gas-phase oxidative addition of H2S to Mo(CO)5 to form MoH(SH)(CO)5 | ωB97X-D3(BJ) (remark: the path may end in a higher isomer of the product) | entropy change of the reaction at 298 K and 1 bar: -136.6 J/(mol K) | vibrational zero-point term in ΔrH: 4.4 kJ mol⁻¹
vapor-phase ligand metathesis of Ta(CH3)3Cl2 with GeH4 giving TaH(CH3)2Cl2 and GeH3CH3 | ωB97X-D3(BJ) | entropy change of the reaction at 298 K and 1 bar: 21.0 J/(mol K) | vibrational zero-point term in ΔrH: 4.7 kJ mol⁻¹